First-principles data

Task: estimate the r²SCAN result for Rb2AsCl5 in I4mm, tetragonal.
Answer: static dielectric constant κ 7

Task: estimate the PBEsol result for Li6PO5I in F-43m, cubic.
Answer: static dielectric constant κ 8

Q: What does PBEsol give for CdN6 in C2, monoclinic?
A: The static dielectric constant κ is 8.

Q: What does PBEsol give for MgZn3S4 in P-4m2, tetragonal (lattice fixed to that of CdZn3S4)?
A: The static dielectric constant κ is 9.

Q: What does r²SCAN give for KHS in P21/m (+2.4% biaxial strain in the (001) plane)?
A: The static dielectric constant κ is 6.

Q: What does PBEsol give for Rb2TeBr4I2 in C2/m, monoclinic?
A: The static dielectric constant κ is 9.

Task: estimate the PBEsol result for BeMgSnSiP4 in I-4, tetragonal.
Answer: static dielectric constant κ 12

Q: What does r²SCAN give for SrZnPtO4 in P2/m?
A: The static dielectric constant κ is 11.

Q: What does PBEsol give for AlGaSe5 in I-4, tetragonal?
A: The static dielectric constant κ is 21.

Task: estimate the PBEsol result for SrBi2ZrO6 in R3 (at 4 GPa).
Answer: static dielectric constant κ 32

Q: What does r²SCAN give for Sr4SbBiO in I4mm, tetragonal?
A: The static dielectric constant κ is 18.

Task: estimate the PBEsol result for InGa3P4 in P3m1, trigonal (remark: doubtful).
Answer: static dielectric constant κ 13

Q: What does r²SCAN give for Li2TlGaTe4 in I-4 (+2% uniaxial strain along [001])?
A: The static dielectric constant κ is 12.

Q: What does r2SCAN+D3(BJ) give for SrAgO2 in C2/m, monoclinic (+2.4% [001] uniaxial strain) (remark: doubtful)?
A: The static dielectric constant κ is 17.

Q: What does r2SCAN+D3(BJ) give for ZnAl2SnN4 in I-4, tetragonal?
A: The static dielectric constant κ is 10.

Q: What does PBEsol give for CsKS in P4/nmm, tetragonal?
A: The static dielectric constant κ is 11.

Task: estimate the r²SCAN result for Cu2ZnSiO4 in C2/m.
Answer: static dielectric constant κ 10

Task: estimate the r²SCAN result for Ag3TaSSe3 in R3m (-1.5% biaxial strain in the (0001) plane).
Answer: static dielectric constant κ 5

Q: What does PBEsol give for Rb2Cd2F4BrCl in I4mm?
A: The static dielectric constant κ is 6.

Q: What does PBEsol give for CsKSn2O3 in C2, monoclinic (lattice fixed to that of CsKPb2O3)?
A: The static dielectric constant κ is 11.

Task: estimate the r²SCAN result for Ba4SeS5 in Cm, monoclinic.
Answer: static dielectric constant κ 18

Q: What does PBEsol give for Ga2SiTe in I-42d (+1% uniaxial strain along [001]) (remark: doubtful)?
A: The static dielectric constant κ is 17.

Task: estimate the r²SCAN result for LuAsO4 in I41/amd, tetragonal (at p = 6 GPa).
Answer: static dielectric constant κ 9

Q: What does PBEsol give for CsKRb2Mg4P4 in I4mm, tetragonal (under biaxial strain of +2% in the (100) plane, other dimensions fixed)?
A: The static dielectric constant κ is 12.